First-principles data

According to DFT (r2SCAN), Ba3GeO in Pm-3m has a crystal density of 5.369 g/cm3, a mean nearest-neighbour (NN) spacing of 2.907 Å, an a of 5.370 Å and an average distance from the Ge site to its 12 nearest neighbors of 3.797 Å.
According to revM11, AlBNAs in R3m (-3% biaxial strain in the (11-20) plane, other dimensions held) has a calculated energy gap of 5.35 eV.
According to HISS, trigonal BaRhPO₆ in P312, no. 149 has a calculated energy gap of 2.17 eV.
At the PET-OMAD-S (machine-learned potential) level, monoclinic BeCd₃Te₄ in Cm, no. 8 shows a transverse acoustic velocity v_T in polycrystalline form of 1.681 km s⁻¹ and a Θ_D (elastic) of 178.9 K.
At the DFT (r2SCAN) level, MoPt in Pmma (-1% uniaxial strain along [001]) shows a mean density of states in a window of roughly ±0.2 eV centred on E_F of 0.677 states/eV per atom, a mean carrier speed at the Fermi energy of 3.922 10⁵ m/s, an E_strain of 2.168 meV/atom and a longitudinal stress in uniaxial tension (+) or compression (−) of -4.327 GPa.
At the MACE-MPA-0 (machine-learned potential) level, Ca2RhAl3 in R-3m shows a min. optical phonon freq. at Γ (imag. as negative) of 105.3 cm-1.
At the r2SCAN+D3(BJ)-ATM level, monoclinic NbOClBr₂ in C2, no. 5 shows a cell volume per atom of 25.5 Å³ per atom.
According to PET-OMAD-S (machine-learned potential), orthorhombic Al₅P₂As₂Sb in Imm2, no. 44 has a Θ_D (elastic) of 376.8 K.
At the DFT (LDA) level, trigonal CdSnSeO₆ in P312, no. 149 shows a low-frequency dielectric constant of 12.2.
According to DFT-PBEsol, BaSrCa2O2Te2 in P3m1 (+1.2% biaxial strain in the (0001) plane) has an E_strain of 1.355 meV/atom and a ⟨σ_∥⟩ (tension positive) of 0.623 GPa.
At the hybrid DFT (HSE06) level, Y2ScAg3O6 in C2/m shows a calculated energy gap of 3.72 eV.
According to BEEF-vdW, trigonal MgZn₂O₃ in P3m1, no. 156 (under biaxial strain of +1% in the (0001) plane) has a cell volume per atom of 12.6 Å³ per atom.
At the SevenNet-0 (machine-learned potential) level, Zn2GeO4 in Cmmm shows an E_f of -1.48 eV atom⁻¹.
At the HISS level, orthorhombic CuSn₄ in Ccce, no. 68 (-2% uniaxial deformation along [010]) (remark: doubtful) shows an E_strain of 2.866 meV/atom.
At the DFT (r2SCAN) level, orthorhombic Hf₄C₃O in Cmmm, no. 65 shows an electrical resistivity at 300 K of 15.3 μΩ-cm.
At the hybrid DFT (HSE06) level, tetragonal RuRh₂Zn in I4̄m2, no. 119 shows a mean density of states in a window of roughly ±0.2 eV centred on E_F of 0.717 states/eV per atom and a mean carrier speed at the Fermi energy of 4.472 10⁵ m/s.
At the DFT (LDA) level, orthorhombic Nb₅Ru in Cmmm, no. 65 (remark: doubtful: it includes the strain energy of another functional's geometry) shows an E_f of -0.12 eV atom⁻¹.
According to revTPSS, T′-lanthanum cuprate in I4/mmm, no. 139 (under biaxial strain of +2% in the (001) plane) has a mean density of states in a window of roughly ±0.2 eV centred on E_F of 0.177 states/eV per atom.
According to TM, rhombohedral Nb₂InC (niobium indium carbide) in R3̄m, no. 166 has a cell volume per atom of 15.7 Å³ per atom.
According to r2SCAN+SOC, HfZrSnC in P-6m2 has an E_f of -0.89 eV atom⁻¹.
According to DD-r2SCANH, monoclinic PN (phosphorus mononitride) in C2/m, no. 12 has a calculated energy gap of 3.03 eV.
According to BEEF-vdW, orthorhombic Mg₂In₂IBr₃Cl₂ in Fmmm, no. 69 (remark: doubtful) has a hole conductivity effective mass (directional harmonic mean) of 0.669 m₀.
According to hybrid DFT (HSE06), monoclinic Ag₂Al₅ in C2/m, no. 12 has a mean density of states in a window of roughly ±0.2 eV centred on E_F of 0.283 states/eV per atom.
According to rVV10, CuSiO3 in Pmma (+1.5% uniaxial strain along [010]) (remark: not the ground state; without LO-TO splitting) has a maximum zone-center phonon frequency (no LO-TO splitting) of 1019 cm-1.